Crystal & Space group & System & Functional & Remark & Result & observed \\
\hline
ZrTaSi$_2$ & P2$_1$/m & - & PBE & doubtful: it includes the strain energy of another functional's geometry & formation energy -0.7 eV/atom & - \\
La$_3$ScAl$_2$O$_9$ & P4/mmm & - & PBE & - & density 6.128 g/cm³; mean distance to the nearest neighbour 2.077 Å; lattice constant a 3.928 Å; lattice constant c 11.59 Å; mean distance from the Sc site to its 6 nearest neighbours 2.006 Å & - \\
AgPd$_3$Zn$_4$ & R-3m & - & r2SCAN & - & density of states within about 0.2 eV of the Fermi level 0.351 states/eV per atom & - \\
NbS2 & - & sheet & PBEsol & - & density of states within about 0.4 eV of the Fermi level 0.490 states/eV per atom; highest zone-centre vibration of the computed cell 405.3 cm⁻¹ & - \\
Li$_2$PdCrO$_4$ & C2/m & - & PBE+U & - & lattice constant a 10.77 Å; lattice constant b 5.929 Å; lattice constant c 5.855 Å; β of the conventional cell 122.8 ° & - \\
MgSn$_3$Zn$_2$O$_6$ & P3m1 & - & r2SCAN & - & formation energy -1.4 eV/atom & - \\
WO$_3$ & P-42$_1$m & - & GLLB-SC & - & calculated band gap 2.8 eV & WO3 (phase not stated): band gap = 2.7 eV (indirect, approximate) \\
PbZnTe2 & R-3m & at 4 GPa & r2SCAN & - & change in volume -6.642 % & - \\
ordered Na$_{0.6}$Li$_{0.4}$Cl & C2/m & - & PET-OMat-S (machine-learned potential) & - & volume 21 Å³/atom & - \\
rock salt HfN & - & - & PBE & - & density of states within about 0.2 eV of the Fermi level 0.310 states/eV per atom; mean Fermi velocity 10.70 10⁵ m/s & - \\
LiCu$_2$F$_5$ & Cmcm & under uniaxial strain of +2.4% in the [001] direction & HSE06 & - & magnetic moment 0.2 μB/atom & - \\
PbSrZr$_2$O$_6$ & P4/mmm & - & r2SCAN & - & formation energy -3.1 eV/atom & - \\
Ti$_3$VO$_8$ & C2/m & +1.5% (100) biaxial strain & LAK & - & largest spin moment on one atom 0.967 μB & - \\
LaBiTi$_2$O$_6$ & P4/mmm & - & SevenNet-l3i5 (machine-learned potential) & - & lowest optical phonon at the zone centre (negative if imaginary) -93.39 cm⁻¹ & - \\
MnZrO$_3$ & R-3 & - & AM05 & doubtful & hole mass (harmonic mean over directions) 3.463 m_e & - \\
tetragonal rutile SnO$_2$ & - & - & PBE & - & energy relative to the R32 structure -364.8 meV/atom & - \\
ordered Mo$_{0.75}$W$_{0.25}$S$_2$ & - & two-dimensional structure, biaxial strain ε$_∥$ = +3.2% & PBE & - & mean distance to the nearest neighbour 2.434 Å; height between the outermost atoms 3.065 Å; shortest distance from Mo to its first shell of neighbours 2.434 Å; longest distance from Mo to its first shell of neighbours 2.443 Å & - \\
SiSe$_2$ & Ibam & under uniaxial strain of -2.4% in the [001] direction & PET-OMAD-S+D3(BJ) (machine-learned potential) & - & energy relative to the unstrained cell 4.021 meV/atom; uniaxial stress, positive in tension -2.063 GPa & - \\
CoGa$_4$ & Im-3m & - & PBE & - & volume 17 Å³/atom & - \\
WReSe$_2$Te$_2$ & P-6m2 & - & PBE & doubtful: it includes the strain energy of another functional's geometry & formation energy -0.1 eV/atom & - \\
BiSb3S6 & R3m & - & r2SCAN+rVV10 & - & hole mass (harmonic mean over directions) 0.296 m_e & - \\
WCS & C2/m & - & PBE & - & volume 12 Å³/atom & - \\
Mg$_2$Hg$_2$OF$_6$ & Pmmn & - & r2SCAN & doubtful: it includes the strain energy of another functional's geometry & formation energy -2.5 eV/atom & - \\
NbW$_3$S$_2$Se$_6$ & P3m1 & under biaxial strain of +3.6% in the (0001) plane, other dimensions fixed & r2SCAN+rVV10 & - & calculated band gap 0.0 eV & - \\
NbGe$_2$ & I4/mmm & - & MS2 & - & volume 16 Å³/atom & - \\
delta-WN & P-6m2 & +1.6% biaxial strain in the (0001) plane, other dimensions held & PBEsol & without LO-TO splitting & highest zone-center phonon 454 cm-1 & - \\
ordered Sc$_{0.75}$Al$_{0.25}$N & Cmmm & +1.6% (001) biaxial strain & PBEsol & - & longest distance from Sc to its first shell of neighbours 2.264 Å; strain normal to the (001) plane -0.717 % & - \\
V$_3$Mn$_3$Sn$_2$ & Amm2 & - & WC & - & density of states within about 0.2 eV of the Fermi level 0.866 states/eV per atom; spin polarisation near the Fermi level 25.04 %; largest spin moment on one atom 1.375 μB & - \\
Hf$_2$W$_2$N$_5$ & C2/m & +4.5% (001) biaxial strain & LDA & - & longest distance from N to its first shell of neighbours 2.283 Å; strain normal to the (001) plane -2.960 % & - \\
Hf$_3$S$_4$Se$_2$ & P-3m1 & -1% (0001) biaxial strain & rev-vdW-DF2 & - & lowest optical phonon at the zone centre (negative if imaginary) 20.32 cm⁻¹ & - \\
W4Se7Te & Cm & - & GFN1-xTB (tight binding) & - & bulk modulus 61 GPa & - \\
NaTaO$_3$ & R3c & - & PBEsol & without LO-TO splitting & highest zone-center phonon 943 cm-1 & - \\